Relaxed structures from a DFT study of CH3NC(CH2)NCH3 adsorbed on Al/Cu-terminated θ-CuAl2(101)

They can include metastable forms and reference structures, such as a clean host or a free molecule. Learned potentials proposed many of the starting structures, and made any amorphous part.

A slab (Al48C4Cu24H8N2), relaxed in rev-vdW-DF2 with the first 30 atoms held:
86
Lattice="12.0884 0 0 -3.0221 11.6434 0 0 0 22.5" pbc="T T F"
Al 3.979 2.763 6
Al 10.023 2.763 6
Al 0.957 6.644 6
Al 7.001 6.644 6
Al -2.065 10.525 6
Al 3.979 10.525 6
Cu 0 1.254 6.348
Cu 6.044 1.254 6.348
Cu 3.022 5.135 6.348
Cu 9.066 5.135 6.348
Cu 0 9.016 6.348
Cu 6.044 9.016 6.348
Al 0.957 3.626 6.696
Al 7.001 3.626 6.696
Al 3.979 7.507 6.696
Al 10.023 7.507 6.696
Al 0.957 11.388 6.696
Al 7.001 11.388 6.696
Al 2.065 1.235 7.896
Al 8.11 1.235 7.896
Al -0.957 5.116 7.896
Al 5.088 5.116 7.896
Al 2.065 8.997 7.896
Al 8.11 8.997 7.896
Cu 3.022 3.607 8.244
Cu 9.066 3.607 8.244
Cu 0 7.488 8.244
Cu 6.044 7.488 8.244
Cu 3.022 11.369 8.244
Cu 9.066 11.369 8.244
Al 5.028 2.072 8.575
Al 11.109 2.087 8.582
Al 2.056 5.975 8.569
Al 8.077 5.957 8.567
Al -0.994 9.836 8.561
Al 5.125 9.865 8.65
Al 0.973 3.589 9.72
Al 6.977 3.568 9.706
Al 3.99 7.445 9.749
Al 10.046 7.415 9.703
Al 0.976 11.303 9.719
Al 7.049 11.392 9.851
Cu 0.004 5.915 10.123
Cu 6.024 5.917 10.137
Cu 2.959 2.041 10.186
Cu 9.025 2.047 10.179
Cu 3.04 9.804 10.154
Cu 9.035 9.799 10.168
Al 0.879 0.514 10.523
Al 7.01 0.473 10.515
Al 3.959 4.388 10.496
Al 10.053 4.364 10.495
Al 1.026 8.215 10.48
Al 6.994 8.217 10.509
Al -0.956 9.698 11.498
Al 4.986 1.987 11.617
Al 11.031 2.079 11.645
Al 8.06 5.812 11.632
Al 2.028 5.882 11.675
Al 5.051 9.759 11.719
Cu 9.105 8.086 11.925
Cu 3.047 0.365 11.953
Cu 0.108 4.296 11.98
Cu 6.002 4.32 12.02
Cu 3.055 8.187 12.043
Cu 9.049 0.432 12.18
Al 7.536 2.491 12.23
Al -1.327 6.344 12.323
Al 4.699 6.422 12.333
Al 1.659 10.244 12.33
Al 7.701 10.211 12.317
Al 1.476 2.288 12.543
N 10.516 1.399 13.45
N 8.611 11.008 13.817
C 11.632 0.696 13.957
H 9.134 2.899 14.014
H -1.437 10.426 14.178
C 0.683 1.439 14.434
C 10.067 2.452 14.392
H 9.414 9.173 14.438
H 10.792 3.277 14.49
C -2.462 10.246 14.55
H 1.466 0.869 14.939
H 0.467 2.378 14.949
H 9.856 2.018 15.382
H -2.497 10.506 15.62

A slab (Al48C4Cu24H8N2), relaxed in rev-vdW-DF2 with the first 30 atoms held:
86
Lattice="12.0884 0 0 -3.0221 11.6434 0 0 0 22.5" pbc="T T F"
Al 3.979 2.763 6
Al 10.023 2.763 6
Al 0.957 6.644 6
Al 7.001 6.644 6
Al -2.065 10.525 6
Al 3.979 10.525 6
Cu 0 1.254 6.348
Cu 6.044 1.254 6.348
Cu 3.022 5.135 6.348
Cu 9.066 5.135 6.348
Cu 0 9.016 6.348
Cu 6.044 9.016 6.348
Al 0.957 3.626 6.696
Al 7.001 3.626 6.696
Al 3.979 7.507 6.696
Al 10.023 7.507 6.696
Al 0.957 11.388 6.696
Al 7.001 11.388 6.696
Al 2.065 1.235 7.896
Al 8.11 1.235 7.896
Al -0.957 5.116 7.896
Al 5.088 5.116 7.896
Al 2.065 8.997 7.896
Al 8.11 8.997 7.896
Cu 3.022 3.607 8.244
Cu 9.066 3.607 8.244
Cu 0 7.488 8.244
Cu 6.044 7.488 8.244
Cu 3.022 11.369 8.244
Cu 9.066 11.369 8.244
Al 5.071 2.084 8.58
Al 11.117 2.096 8.589
Al 2.055 5.97 8.617
Al 8.064 5.96 8.593
Al 5.073 9.84 8.589
Al -0.955 9.853 8.579
Al 10.025 7.443 9.728
Al 6.994 11.356 9.709
Al 0.958 3.576 9.763
Al 6.979 3.583 9.782
Al 4.016 7.436 9.803
Al 0.982 11.322 9.756
Cu 2.99 2.043 10.144
Cu 9.043 2.075 10.148
Cu 3.038 9.785 10.146
Cu 9.08 9.82 10.107
Cu -0.051 5.929 10.165
Cu 6.059 5.956 10.263
Al 0.965 0.495 10.483
Al 7.056 0.461 10.473
Al 3.966 4.407 10.472
Al 1.027 8.246 10.511
Al 7.051 8.266 10.503
Al 9.869 4.456 10.581
Al 5.057 1.901 11.556
Al 11.063 1.996 11.624
Al 2.052 5.914 11.648
Al -0.93 9.773 11.618
Al 5.081 9.755 11.693
Cu 3.05 0.424 12.03
Cu 9.079 0.429 12.022
Cu 5.982 4.18 12.021
Cu -0.009 4.316 12.028
Cu 9.169 8.273 11.976
Al 7.871 6.076 12.136
Cu 3.127 8.182 12.076
Al 7.835 10.45 12.236
Al 1.574 2.448 12.331
Al 1.728 10.305 12.345
Al 7.713 2.488 12.362
Al -1.409 6.409 12.356
Al 5.031 6.702 12.594
H 3.274 4.065 13.679
N 5.104 5.076 13.693
N 6.768 6.616 13.757
H 7.607 8.527 14.049
C 4.119 4.237 14.361
C 6.173 5.53 14.486
H 4.537 3.255 14.641
C 7.318 7.652 14.646
H 8.224 7.3 15.168
H 3.736 4.734 15.269
H 6.568 7.957 15.393
C 6.521 5.099 15.712
H 5.984 4.285 16.192
H 7.356 5.54 16.25

A slab (Al48C4Cu24H8N2), relaxed in rev-vdW-DF2 with the first 30 atoms held:
86
Lattice="12.0884 0 0 -3.0221 11.6434 0 0 0 22.5" pbc="T T F"
Al 3.979 2.763 6
Al 10.023 2.763 6
Al 0.957 6.644 6
Al 7.001 6.644 6
Al -2.065 10.525 6
Al 3.979 10.525 6
Cu 0 1.254 6.348
Cu 6.044 1.254 6.348
Cu 3.022 5.135 6.348
Cu 9.066 5.135 6.348
Cu 0 9.016 6.348
Cu 6.044 9.016 6.348
Al 0.957 3.626 6.696
Al 7.001 3.626 6.696
Al 3.979 7.507 6.696
Al 10.023 7.507 6.696
Al 0.957 11.388 6.696
Al 7.001 11.388 6.696
Al 2.065 1.235 7.896
Al 8.11 1.235 7.896
Al -0.957 5.116 7.896
Al 5.088 5.116 7.896
Al 2.065 8.997 7.896
Al 8.11 8.997 7.896
Cu 3.022 3.607 8.244
Cu 9.066 3.607 8.244
Cu 0 7.488 8.244
Cu 6.044 7.488 8.244
Cu 3.022 11.369 8.244
Cu 9.066 11.369 8.244
Al 5.075 2.097 8.576
Al 11.115 2.08 8.577
Al 2.075 5.983 8.595
Al 8.074 5.969 8.586
Al -0.958 9.843 8.62
Al 5.051 9.829 8.602
Al 0.954 3.573 9.732
Al 10.026 7.435 9.748
Al 7.004 11.334 9.72
Al 0.988 11.354 9.724
Al 7.021 3.568 9.755
Al 4.021 7.452 9.842
Cu 2.988 2.045 10.109
Cu 9.052 2.041 10.13
Cu -0.007 5.933 10.144
Cu 9.052 9.796 10.136
Cu 6.029 5.929 10.172
Cu 3.04 9.785 10.232
Al 4.006 4.314 10.425
Al 7.029 0.448 10.529
Al 0.934 0.509 10.478
Al 10.022 4.38 10.497
Al 1.025 8.242 10.564
Al 6.886 8.334 10.573
Al 5.032 1.962 11.615
Al 2.007 5.788 11.62
Al 8.065 5.892 11.615
Al 11.09 2.011 11.651
Al -0.963 9.781 11.661
Al 5.005 9.883 11.912
Cu 2.989 0.447 11.95
Cu 9.136 0.47 12.024
Cu 6.105 4.235 12.016
Cu -0.007 4.301 12.021
Cu 9.081 8.205 12.012
Cu 3.103 8.056 12.159
Al 1.669 2.542 12.314
Al -1.381 6.394 12.334
Al 7.8 10.387 12.293
Al 1.791 10.488 12.285
Al 7.712 2.468 12.352
Al 4.533 6.041 12.361
H 5.956 7.788 13.482
N 4.328 9.139 13.585
N 2.462 10.556 13.996
C 5.394 8.36 14.239
H 3.849 0.158 14.432
C 3.58 9.923 14.52
H 6.129 9.017 14.736
C 1.698 11.366 14.944
H 4.981 7.658 14.983
H 5.327 0.553 15.347
C 3.95 10.041 15.825
H 1.33 10.758 15.788
H 4.832 9.559 16.228
H 3.375 10.644 16.518

A slab (Al48C4Cu24H8N2), relaxed in rev-vdW-DF2 with the first 30 atoms held:
86
Lattice="12.0884 0 0 -3.0221 11.6434 0 0 0 22.5" pbc="T T F"
Al 3.979 2.763 6
Al 10.023 2.763 6
Al 0.957 6.644 6
Al 7.001 6.644 6
Al -2.065 10.525 6
Al 3.979 10.525 6
Cu 0 1.254 6.348
Cu 6.044 1.254 6.348
Cu 3.022 5.135 6.348
Cu 9.066 5.135 6.348
Cu 0 9.016 6.348
Cu 6.044 9.016 6.348
Al 0.957 3.626 6.696
Al 7.001 3.626 6.696
Al 3.979 7.507 6.696
Al 10.023 7.507 6.696
Al 0.957 11.388 6.696
Al 7.001 11.388 6.696
Al 2.065 1.235 7.896
Al 8.11 1.235 7.896
Al -0.957 5.116 7.896
Al 5.088 5.116 7.896
Al 2.065 8.997 7.896
Al 8.11 8.997 7.896
Cu 3.022 3.607 8.244
Cu 9.066 3.607 8.244
Cu 0 7.488 8.244
Cu 6.044 7.488 8.244
Cu 3.022 11.369 8.244
Cu 9.066 11.369 8.244
Al 5.05 2.07 8.576
Al 11.125 2.102 8.596
Al 2.08 5.946 8.592
Al 8.065 5.942 8.593
Al -1.014 9.834 8.597
Al 5.101 9.863 8.601
Al 6.976 3.566 9.716
Al 10.035 7.414 9.717
Al 0.953 11.324 9.74
Al 0.977 3.559 9.762
Al 3.997 7.452 9.759
Al 7.03 11.384 9.756
Cu 2.99 2.017 10.139
Cu 9.057 2.091 10.143
Cu 0.021 5.889 10.073
Cu 3.004 9.824 10.126
Cu 6.033 5.954 10.219
Cu 9.03 9.79 10.273
Al 1.063 8.256 10.415
Al 7.024 8.27 10.425
Al 0.922 0.499 10.539
Al 7.006 0.552 10.485
Al 3.928 4.383 10.515
Al 9.974 4.513 10.64
Al -0.932 9.743 11.613
Al 5.026 9.816 11.559
Al 5.006 1.958 11.666
Al 11.082 2.07 11.673
Al 7.916 5.738 11.838
Al 2.114 5.912 11.769
Cu 3.03 0.4 12.037
Cu 9.084 0.481 12.017
Cu 5.919 4.242 12.001
Cu 0.081 4.376 12.031
Cu 9.32 8.034 12.015
Cu 3.089 8.196 12.008
Al 1.672 2.524 12.338
Al 7.727 2.62 12.322
Al -0.556 6.922 12.272
Al 1.735 10.317 12.34
Al 7.579 10.219 12.366
Al 4.978 6.638 12.451
N 8.151 6.946 13.354
C 7.189 7.862 13.893
N 5.918 7.478 13.981
H 9.584 5.566 14.087
C 7.675 9.17 14.254
C 8.854 6.286 14.491
H 8.74 9.202 14.517
H 4.904 9.311 14.505
H 4.052 7.806 14.892
C 5.044 8.276 14.859
H 7.06 9.765 14.936
H 8.131 5.738 15.119
H 9.401 7.015 15.11
H 5.468 8.3 15.876

A slab (Al48C4Cu24H8N2), relaxed in rev-vdW-DF2 with the first 30 atoms held:
86
Lattice="12.0884 0 0 -3.0221 11.6434 0 0 0 22.5" pbc="T T F"
Al 3.979 2.763 6
Al 10.023 2.763 6
Al 0.957 6.644 6
Al 7.001 6.644 6
Al -2.065 10.525 6
Al 3.979 10.525 6
Cu 0 1.254 6.348
Cu 6.044 1.254 6.348
Cu 3.022 5.135 6.348
Cu 9.066 5.135 6.348
Cu 0 9.016 6.348
Cu 6.044 9.016 6.348
Al 0.957 3.626 6.696
Al 7.001 3.626 6.696
Al 3.979 7.507 6.696
Al 10.023 7.507 6.696
Al 0.957 11.388 6.696
Al 7.001 11.388 6.696
Al 2.065 1.235 7.896
Al 8.11 1.235 7.896
Al -0.957 5.116 7.896
Al 5.088 5.116 7.896
Al 2.065 8.997 7.896
Al 8.11 8.997 7.896
Cu 3.022 3.607 8.244
Cu 9.066 3.607 8.244
Cu 0 7.488 8.244
Cu 6.044 7.488 8.244
Cu 3.022 11.369 8.244
Cu 9.066 11.369 8.244
Al 5.054 2.071 8.605
Al 11.109 2.088 8.566
Al 2.046 5.974 8.583
Al 8.117 5.991 8.606
Al -0.986 9.836 8.578
Al 5.093 9.84 8.625
Al 0.953 3.584 9.698
Al 6.992 3.585 9.737
Al 7.034 11.36 9.746
Al 3.989 7.442 9.756
Al 10.071 7.478 9.837
Al 0.943 11.33 9.762
Cu 9.011 2.055 10.122
Cu -0.013 5.923 10.146
Cu 3.026 9.798 10.12
Cu 2.998 2.001 10.172
Cu 6.036 5.94 10.152
Cu 9.065 9.813 10.205
Al 9.998 4.369 10.444
Al 0.986 0.464 10.514
Al 6.95 0.517 10.489
Al 3.984 4.371 10.493
Al 0.988 8.256 10.521
Al 7.044 8.268 10.57
Al 11.094 2.011 11.548
Al 2.016 5.866 11.639
Al -0.891 9.76 11.598
Al 5.001 1.986 11.725
Al 8.028 5.849 11.669
Al 5.056 9.792 11.692
Cu 9.023 0.458 11.965
Cu 0 4.287 12.007
Cu 6.032 4.295 12.027
Cu 3.06 8.199 12.036
Al 1.758 2.702 12.239
Cu 9.114 8.187 12.162
Cu 2.947 0.487 12.279
Al 7.698 2.543 12.329
Al -1.505 6.165 12.327
Al 4.679 6.391 12.341
Al 7.74 10.425 12.326
Al 1.854 10.453 12.259
N -1.638 9.411 13.377
H -0.413 7.762 13.886
C -2.022 10.687 13.89
N 8.755 10.971 13.861
H 11.688 1.44 14.278
C -1.017 11.626 14.258
C -0.811 8.675 14.358
H 10.215 0.505 14.613
H -0.076 11.238 14.648
C 11.312 0.471 14.653
H 0.06 9.255 14.703
H 1.679 0.886 14.774
H -1.416 8.377 15.231
H 11.635 0.353 15.7
